Computed values

Formula  Space group  Case  Theory  Remark  Result
cubic Ir (iridium)  Fm3̄m, #225  helium at an interstitial site (Heᵢ), energetically preferred site, He with 4 neighboring Ir  r²SCAN  -  Bader charge of He -0.09 e; Bader volume of He 2.8 Å³
BPSG oxide with atomic ratios B/Si = 3/14 and P/Si = 2/14 (simulation cell Si₂₈B₆P₄O₇₅)  -  one He atom, solute at rest in its lowest-energy site in one amorphous cell, centred 2.98 Å from the nearest atom of the solute-free host, minimum solute–host separation r(He–O) = 2.98 Å  r²SCAN+rVV10  the glass is a bond-switching model  Bader charge of He -0.01 e; largest displacement of an atom of the glass 0.04 Å; strain energy of the glass 0.00 eV
non-crystalline InGaZnO₄  -  one He atom, solute at rest in its lowest-energy site in one amorphous cell, centred 1.35 Å from the nearest atom of the solute-free host, minimum solute–host separation r(He–O) = 2.55 Å  r²SCAN+rVV10  a learned potential made the glass; bonds of the glass change  Bader charge of He -0.03 e; largest displacement of an atom of the glass 1.25 Å; strain energy of the glass 0.09 eV; strain energy that stays once the gas is removed 0.06 eV
hydrogenated amorphous silicon carbonitride (a-SiCN:H, 39 at.% H, Si₃₆N₂₂C₂₈H₅₄ cell)  -  one He atom, at the TS, bottleneck of one cell, d(center–nearest atom) = 1.88 Å in the unperturbed host, guest–host d_min = 2.17 Å for He···H  r²SCAN+rVV10  the glass is a bond-switching model  Bader charge of He -0.02 e; largest displacement of an atom of the glass 0.41 Å; strain energy of the glass 0.03 eV
Si₄₄N₆₂H₂₆ model of a-SiN:H with 20% hydrogen content  -  one He atom, solute at rest in its lowest-energy site in one amorphous cell, centred 2.25 Å from the nearest atom of the solute-free host, minimum solute–host separation r(He–H) = 2.29 Å  r²SCAN+rVV10  the glass is a bond-switching model  Bader charge of He -0.02 e; largest displacement of an atom of the glass 0.05 Å; strain energy of the glass 0.00 eV
amorphous AlN  -  one He atom, at one cell's lowest site, centred 2.09 Å from the nearest atom of the undisturbed glass, closest contact He to Al 2.13 Å, at rest  r²SCAN+rVV10  a learned potential made the glass  Bader charge of He -0.07 e; largest displacement of an atom of the glass 0.06 Å; strain energy of the glass 0.03 eV
a-C:H with 36 at.% H (modeled as C₉₆H₅₄)  -  one He atom, solute at rest in its lowest-energy site in one amorphous cell, centred 2.48 Å from the nearest atom of the solute-free host, minimum solute–host separation r(He–H) = 2.50 Å  r²SCAN+rVV10  the glass is a bond-switching model  Bader charge of He -0.02 e; largest displacement of an atom of the glass 0.02 Å; strain energy of the glass 0.00 eV
hexagonal ZnO (zinc oxide)  P6₃mc, #186  interstitial helium atom at an I₁-type stacking fault on (0001), q = 0  r²SCAN  -  Bader charge of He (on the lowest site in the fault) -0.05 e; distance from He to its nearest atom (on the lowest site in the fault) 2.049 Å; Bader charge of He (far from the fault) -0.05 e; distance from He to its nearest atom (far from the fault) 2.144 Å; relaxation volume (far from the fault) 3.1 Å³
non-crystalline Ga₂O₃  -  one He atom, transition-state structure in the ring of 5 Ga and 5 O forming one cell's limiting constriction, whose centre lies 1.43 Å from the nearest atom of the undistorted network, shortest contact 2.12 Å from guest He to host O  r²SCAN+rVV10  a learned potential made the glass; bonds of the glass change  Bader charge of He -0.04 e; largest displacement of an atom of the glass 0.92 Å; strain energy of the glass 0.83 eV
W  Im-3m  He trapped at a vacancy, He next to 14 W  r²SCAN  -  Bader charge of He -0.12 e; Bader volume of He 5.2 Å³
porous OSG low-k dielectric (SiCOH) with Si:CH3 = 3:2 (represented by Si₂₇C₁₈O₄₅H₅₄)  -  one He atom, solute at rest in its lowest-energy site in one amorphous cell, centred 3.29 Å from the nearest atom of the solute-free host, minimum solute–host separation r(He–O) = 3.29 Å  r²SCAN+rVV10  the glass is a bond-switching model  Bader charge of He 0.00 e; largest displacement of an atom of the glass 0.05 Å; strain energy of the glass 0.00 eV
non-crystalline Si₄O₅N₂  -  one He atom, saddle-point configuration at one model cell's migration bottleneck, inside a ring containing 8 Si, 3 N and 5 O, centre 1.98 Å from the nearest atom of the guest-free glass, minimum guest–host distance 2.21 Å (He–O)  r²SCAN+rVV10  a learned potential made the glass  Bader charge of He -0.03 e; largest displacement of an atom of the glass 0.28 Å; strain energy of the glass 0.12 eV